Computed values

TiN (Fm-3m, no. 225), vacancy-mediated migration of Na, Ti-site substitutional–vacancy pair, vacancy also on the Ti site by optB86b-vdW on r²SCAN geometries (remark: the same calculation in r2SCAN missed its lab check) -> activation energy of diffusion at a fixed vacancy concentration 3.83 eV
reaction NbCp(CO)2* → Nb(CO)2* + (Cp)* on Si-terminated NbSi2(10-12) by r²SCAN+rVV10//rev-vdW-DF2 (remark: this method puts whole depositions too far uphill) -> ΔE of reaction with adsorbates at infinite separation 1.18 eV
gas-phase unimolecular decomposition of the ReO2F2 cation to ReOF2 + O⁺ by ωB97M-V//ωB97X-D3(BJ) (remark: not checked against measurements) -> dissociation energy at 0 K 9.77 eV
amorphous SiO2 surface with an OH density of 4.1 nm⁻², reaction [C2H3O2]* + MoO2Cl2 → Cl* + [C2H3O2]MoO2Cl at a full inhibitor layer of acetic acid (bound by AcOH + OH* → C2H3O2* + H2O; 3.4 per nm²), less one molecule per cell,, in-plane cell area 1.45 nm² by r²SCAN+rVV10 (remark: one patch of a glass that a learned potential made; the slab has a lower form) -> dTS(Mo–O), reacting atoms 3.48 Å, dTS(Cl–Si), reacting atoms 2.19 Å, dTS(Mo–Cl), reacting atoms 2.80 Å, dTS(O–Si), reacting atoms 2.03 Å
gas-phase reaction Zr(NMe2)3(OSiH3) → Zr(NMe2)2(OSiH3) + NMe2 by CCSD(T)//PBE0-D3(BJ) (remark: not checked against measurements) -> BDE at 298 K 372.5 kJ mol⁻¹
addition channel of the gas-phase MoO2I2 + NH3 reaction leading to Mo(NH2O)(OH)I2 by transition-state theory with Eckart tunneling on r²SCAN-D4//ωB97X-D3(BJ) (remark: not checked against measurements; part of the path wasn't followed, so the barrier may be higher; needs a change of spin, so may be far slower; may be far slower at low pressure) -> log10 k_HPL (triplet pathway, T = 100 °C, k in cm³/molecule/s) -56.8, log10 k_HPL (triplet pathway, T = 200 °C, k in cm³/molecule/s) -47.6, log10 k_HPL (triplet pathway, T = 300 °C, k in cm³/molecule/s) -41.7, log10 k_HPL (triplet pathway, T = 400 °C, k in cm³/molecule/s) -37.5
amorphous HfO2 with 6.7 F per nm², reaction Hf(Me2amd)2* + 2 F* → Hf vacancy + HfF2(Me2amd)2(g) (Me2amd = N,N'-dimethylacetamidinate) at a top Hf atom (originally bonded to 5 F and 1 O), 1.19 nm² cell by rev-vdW-DF2//r²SCAN+rVV10 (remark: not checked against measurements; a state may be metastable; crowded by its periodic images; one patch of a glass that a learned potential made; the surface is metastable, as it has a lower form) -> energy to desorb the etch product 3.76 eV
amorphous InGaZnO4 of low density (4.75 g/cm³), O atom (bonded to 1 In, 1 Ga and 1 Zn; 3.92 Å from the defect) (the higher in coupling of 2 such) at interstitial H (charge +1; as a hydroxyl; nearest metals Zn at 2.5 Å, Ga at 2.6 Å, Zn at 2.6 Å, In at 2.6 Å and In at 2.8 Å) by LAK on r²SCAN geometries (remark: such values missed their lab check; a learned potential made the glass) -> ¹⁷O quadrupolar coupling constant C_Q 3.81 MHz
α-Si3N4, B interstitial defect, growth conditions chosen to minimise the dopant's formation energy, B chemical potential -0.52 eV referenced to the element by r²SCAN with HSE06 band edges (remark: a lower state may be missing; not checked against measurements) -> defect formation energy at the valence band maximum (q = +2) 0.56 eV, defect formation energy at the valence band maximum (q = 0) 6.78 eV, defect formation energy at the valence band maximum (q = -1) 10.30 eV, defect formation energy at the valence band maximum (q = -2) 14.34 eV, defect formation energy at the valence band maximum (q = -3) 18.50 eV
RhAl (Pm-3m), interstitial C by LAK + defect scattering theory (remark: not checked against measurements) -> dρ_0/dc (c → 0) 33.0 μΩ cm per at.%
NbInS2 (P-6m2, no. 187), cell and coordinates from the r²SCAN meta-GGA by HSE06 + Boltzmann transport with a constant relaxation time (remark: the same calculation in r2SCAN missed its lab check on Hall coefficients for a constant mean free path) -> ordinary RH at 295 K (H ∥ a, low-field limit, negative if electron-like) 2.64 ×10⁻¹⁰ m³/C, ordinary weak-field Hall coefficient at 295 K with the field along the c axis (negative for electron-like carriers) 1.33 ×10⁻¹⁰ m³/C, ordinary RH at 295 K (low-field limit, directional average, negative if electron-like) 2.21 ×10⁻¹⁰ m³/C
gas-phase reaction Mo((CH3)3CN)2(N(CH3)2)2 → Mo(CH3C(CH3)N)((CH3)3CN)(N(CH3)2)2 + CH3 by ωB97M(2)//PBE0-D3(BJ) (remark: not checked against measurements) -> reaction enthalpy ΔrH at T = 298 K 289.0 kJ mol⁻¹
the gas-phase dissociative ionization e⁻ + AcOEt → OEt + CH3CO⁺ + 2 e⁻, parent molecule: ethyl acetate by B2GP-PLYP-D3(BJ)//ωB97X-D3(BJ) (remark: this method's mean absolute error is over its lab check's limit; a structure keeps a stray imaginary mode) -> thermodynamic threshold (T = 0 K) 11.07 eV
gaseous TiPhCl3, name: trichloro(phenyl)titanium by binary-encounter-Bethe (BEB) theory on Hartree-Fock orbitals with an ωB97M-V threshold (remark: not checked against measurements; Hartree-Fock's electronic state may differ from DFT's) -> electron-impact total ionization cross section (TICS) at 10 eV 0.163 Å², electron-impact total ionization cross section (TICS) at 12 eV 0.828 Å², electron-impact total ionization cross section (TICS) at 15 eV 2.95 Å², electron-impact total ionization cross section (TICS) at 20 eV 8.34 Å², electron-impact total ionization cross section (TICS) at 30 eV 15.9 Å², electron-impact total ionization cross section (TICS) at 50 eV 22.3 Å²
amorphous In-Ga-Zn oxide (In:Ga:Zn = 1:1:4), metal with the most spin at interstitial H (charge 0; with a neutral H atom or a hole on O) by HSE06 on r²SCAN geometries (remark: a learned potential made the glass; the isotropic part lacks core polarization; such forms are almost never the stable ones; most sites ionize in HSE06) -> isotropic ⁶⁷Zn hyperfine coupling (mean over 8 sites where that is Zn) -52.0 MHz, isotropic ⁶⁷Zn hyperfine coupling (lowest of 8 sites where that is Zn) -74.0 MHz, isotropic ⁶⁷Zn hyperfine coupling (highest of 8 sites where that is Zn) 9.0 MHz, scatter (1σ) of the isotropic ⁶⁷Zn hyperfine coupling (over 8 sites where that is Zn) 28 MHz
electron-attachment-induced SiH3 loss from gas-phase AlH2(SiH3) giving AlH2⁻ by B2GP-PLYP-D3(BJ)//ωB97X-D3(BJ) (remark: not checked against measurements) -> thermodynamic threshold (T = 0 K) 1.99 eV
gas-phase reaction of Co(CO)2(NO) with SiH2Cl2 giving the oxidative-addition product CoH(SiHCl2)(CO)2(NO) by transition-state theory with Eckart tunneling on ωB97M-V//ωB97X-D3(BJ) (remark: this method missed its lab check on rates; in ωB97M-V at 300 °C it's limited by the product's own Gibbs energy, so only an upper bound; spin-contaminated; part of the path wasn't followed, so the barrier may be higher; overstated, as the saddle lies below the reactants; may be far slower at low pressure; the bond is only partly broken in the product) -> log10 k_HPL at 100 °C (k in cm³/molecule/s) -9.9, log10 k_HPL at 200 °C (k in cm³/molecule/s) -10.9, log10 k_HPL at 300 °C (k in cm³/molecule/s) -11.7, log10 k_HPL at 400 °C (k in cm³/molecule/s) -12.3
CuS2 (Pnnm, no. 58) by RPBE (remark: not checked against measurements) -> a-axis ρ₀λ figure of merit in the constant-mean-free-path approximation 10.0 ×10⁻¹⁶ Ω m², ρλ along the b axis at constant λ 15.7 ×10⁻¹⁶ Ω m², ρ₀λ product along c (constant mean free path approximation) 14.0 ×10⁻¹⁶ Ω m², orientation-averaged ρ₀λ figure of merit in the constant-mean-free-path approximation 12.8 ×10⁻¹⁶ Ω m²
Nb5Te4 (I4/m, no. 87), cell and coordinates from the r²SCAN meta-GGA by r²SCAN + SOC + Boltzmann transport with a constant mean free path (remark: not checked against measurements) -> orbital contribution to the transverse MR ratio (3-axis avg., B·λ = 100 T·nm) 1.8 %, orbital contribution to the transverse MR ratio (3-axis avg., B·λ = 1000 T·nm) 57 %, relative resistivity change from orbital motion in a longitudinal magnetic field, averaged over three axes at Bℓ = 100 T nm 0.98 %, relative resistivity change from orbital motion in a longitudinal magnetic field, averaged over three axes at Bℓ = 1000 T nm 23 %
adsorbate-free Ir (111) facet, Si atom (in Cl3Si; bonded to 3 Cl, and to Ir of the surface) of reacted Si2Cl6 (split into Cl2Si (on Ir), Cl3Si (on Ir) and Cl (on Ir)), adsorbed at an areal density of 0.98/nm² by RPBE ΔSCF on r²SCAN+rVV10 geometries (remark: not checked against measurements; other products may be lower) -> Si 2p3/2 core-level shift (CLS) referenced to Si with 3 Cl and one Si as neighbors in the free Si2Cl6 molecule, with the surface's pre-adsorption work function added -2.29 eV
H-covered 4H-SiC(000-1) with bilayer steps, reaction SiH4(g) + H* → SiH3* + H2(g) (exchange with a surface group; the molecule's Si atom gives one of its own H atoms to the leaving group, and takes the surface's) at a surface Si atom at a step's edge, 2.62 nm² cell by ωB97M-V//r²SCAN+rVV10 with a CCSD(T) cluster correction (remark: not checked against measurements) -> transition-state energy relative to the adsorbed state 2.54 eV, TS energy vs. separated reactants 2.29 eV, backward barrier from the adsorbed products 2.10 eV, overall barrier height, largest energy difference between any state and a later, higher one, counting desorption 2.54 eV
ZnMe2 adsorbed on bare wurtzite ZnO(10-10), undissociated, 0.75 molecules/nm² by ωB97M-V//r²SCAN+rVV10 (remark: not checked against measurements; at best metastable, as a reacted form is lower in r2SCAN+rVV10) -> adsorbate binding energy Eb (more negative = stronger binding) -1.37 eV
coherent epitaxial film of In0.5Ga0.5As on the (001) surface of InP, Ga atom (bonded to 4 As at 2.48 Å; 2.2 Å into the In0.5Ga0.5As from the interface) in a stack by HSE06 ΔSCF (remark: atoms' shifts narrowly missed their lab check; one small model of the interface; the alloy is an ordered stand-in) -> Ga 2p core-level shift with respect to the mean binding energy in the In0.5Ga0.5As interior 0.01 eV
Si (Fd-3m, no. 227), lattice Si atom given an initial recoil energy, PKA coordinated by 4 Si, 144-atom supercell, 0 K, recoil direction [1 0.47 0.85], 16° from the direction to a bonded neighbor, impact parameter 0.7 Å with the Si atom 2.3 Å ahead, single trajectory, PKA energy 14.3 eV by r²SCAN molecular dynamics -> PKA displacement at t = 3.43 fs 0.34 Å, PKA displacement at t = 5.83 fs 0.56 Å, PKA displacement at t = 8.54 fs 0.77 Å, PKA displacement at t = 12.15 fs 0.96 Å, PKA displacement at t = 17.55 fs 1.09 Å, PKA displacement at t = 25.17 fs 1.19 Å